Calculated properties

| Formula | Symmetry | System | Functional | Result |
|---|---|---|---|---|
| cubic La3PSe3 | Pm-3m, No. 221 | temperature: 300 | Boltzmann equation in PET-MAD, on a structure that the potential relaxed and DFT didn't | ratio of coherences' conductivity κ_C to total lattice thermal conductivity at 300 K (Boltzmann equation, machine-learned force field) 3 %; τ_4ph⁻¹/τ_tot⁻¹ for heat-carrying phonons at T = 300 K (machine-learned potential, Boltzmann equation) 9 %; phonon mean free path at 50% cumulative lattice thermal conductivity at 300 K (BTE, machine-learning potential) 41.0 nm |
| trigonal SnSiP | P-3m1, No. 164 | - | r2SCAN | root-mean-square Fermi speed ⟨v_F²⟩^(1/2) 8.34 10⁵ m/s; difference between the largest and smallest ω_p from the r²SCAN meta-GGA 4.70 eV |
| cubic Sm3Er3Tl2 | Im-3m, No. 229 | - | PBEsol, at 300 K with vibrations | PBEsol volume at 300 K including vibrational effects 27.63 Å³/atom |
| triclinic Ac2MgSi3O10 | P-1, No. 2 | - | r2SCAN | volumetric mass density 6.16 g/cm3; signed distance to the hull of all other phases (positive above) 113 meV atom⁻¹; cohesive energy per atom 6.46 eV/atom |
| Mg6SbPN2 | R32 | - | r2SCAN | cell volume per atom 15.4 Å³/atom |
| monoclinic NaMoF6 | C2/m, No. 12 | - | r2SCAN+U | volumetric mass density 2.92 g/cm3; signed distance to the hull of all other phases (positive above) -29 meV atom⁻¹ |
| cubic Lu2GeTe4 | Fd-3m, No. 227 | - | r2SCAN with spin-orbit coupling | r²SCAN spin-splitting energy ΔE at the VBM 0.000 meV; Rashba parameter at the VBM (r2SCAN) 0.00 eV Å; r2SCAN spin splitting at the conduction band minimum 0.000 meV; r²SCAN conduction-band-edge Rashba constant 0.00 eV Å; r2SCAN VBM valley splitting 0.000 meV |
| cubic sodium borohydride | F-43m, No. 216 | - | HSE06 | calculated band gap 7.89 eV |